Calculated properties

MnAuSn in F-43m by r2SCAN meta-GGA -> ΔH_f -0.26 eV atom⁻¹
NbBeB in P63/mmc by DFT (PBEsol) -> ΔH_f -0.68 eV atom⁻¹
Pa2NiSbP in P63/mmc by r2SCAN meta-GGA -> ΔH_f -0.87 eV atom⁻¹
monoclinic Pb2Cl3F in C2, No. 5 by HSE06 hybrid DFT -> ΔH_f -1.49 eV atom⁻¹
rhombohedral ThNF in R-3m, No. 166 by HSE06 hybrid DFT -> ΔH_f -2.99 eV atom⁻¹
tetragonal zirconium tin telluride (ZrSnTe) in P4/nmm, No. 129 by HSEsol -> ΔH_f -0.87 eV atom⁻¹
orthorhombic rubidium lanthanum hafnium oxide (RbLaHf2O6) in Cmmm, No. 65, no spin by r2SCAN+rVV10 -> ΔH_f -3.57 eV atom⁻¹
cubic Y-Rh-Cd compound Y4RhCd in F-43m, No. 216 by r2SCAN meta-GGA -> ΔH_f -0.50 eV atom⁻¹
rhombohedral lead magnesium oxide (PbMgO3) in R-3, No. 148 by r2SCAN meta-GGA -> ΔH_f -1.77 eV atom⁻¹
Ta2W in Fd-3m by DFT (PBE) -> ΔH_f 0.39 eV atom⁻¹
D8m W5Si3 by DFT (PBE) -> ΔH_f -0.17 eV atom⁻¹; vs expt.: formation enthalpy = -170 kJ/mol
cubic potassium lanthanum gold antimonide (KLaAuSb) in F-43m, No. 216 by r2SCAN+rVV10 -> ΔH_f -0.78 eV atom⁻¹